{"formula": "Si(NH2)2F-N(SiH3)2 + N(CH3)4⁺/OH⁻ reaction in water (Si–N cleavage, silicon nitride cluster model)", "case": "3 further explicit waters, etchant at 1 mol/L, its parts already together, associative path", "xc": "ωB97M-V/C-PCM//B3LYP-D4", "remark": "this method missed its lab check; the change with temperature is unreliable; ωB97M-V's Si-N barriers are far below those from measured etch rates", "base-10 logarithm of the per-bond Eyring rate in s⁻¹ at 80 °C and a pre-associated etchant concentration of 1 mol L⁻¹": 4.4}
{"formula": "aqueous Cd-S scission with OH⁻ as the etching species (Cd(OH)(H2O)2-SH cluster for CdS)", "case": "3 further explicit waters, etchant at 1 mol/L, hydrolysis", "xc": "LC-ωPBE-D3(BJ)/SMD//B3LYP-D4", "remark": "this method missed its lab check; the change with temperature is unreliable; the metal has fewer neighbors than in many solids, so may react far more easily than its film; the metal may hold too few waters; ωB97M-V's barriers on metals are below measured ones", "common logarithm of the transition-state theory (TST) rate per bond per second in 1 molar etchant at 80 °C": 3.5}
{"formula": "Si-Si back-bond oxidation of edge SiH2-Si on an H-saturated Si10 cluster mimicking a (100) silicon face, by H2O2 and HCl in water", "case": "3 further explicit waters, etchant at 1 mol/L, its parts already together, one-step oxidation", "xc": "ωB97M-V/C-PCM//B3LYP-D4", "remark": "this method missed its lab check; the change with temperature is unreliable", "base-10 logarithm of the per-bond Eyring rate in s⁻¹ at 80 °C and a pre-associated etchant concentration of 1 mol L⁻¹": -9.5}
{"formula": "Si-Si scission by OH⁻(aq) (Si model cluster: Si(SiH3)F2-SiH3)", "case": "1 further explicit water, etchant at 1 mol/L, associative path", "xc": "DLPNO-CCSD(T)/CBS//B3LYP-D4 plus ωB97M-V/SMD solvation", "remark": "this method missed its lab check; the change with temperature is unreliable; with so few waters the barrier may be far off", "common logarithm of the transition-state theory (TST) rate per bond per second in 1 molar etchant at 80 °C": 7.3}